DFT results

HISS+SOC predicts that YAgCuIn (F4̄3m, No. 216) (same cell size and shape as ScAgCuIn) has a computed energy band gap of 0.00 eV.
HSE predicts that chalcopyrite silver aluminium diselenide (I4̄2d, No. 122) (under uniaxial strain of +1% in the [001] direction) has a lowest q = 0 optical phonon frequency ν_opt (minus sign if imaginary) of 33.94 cm^-1.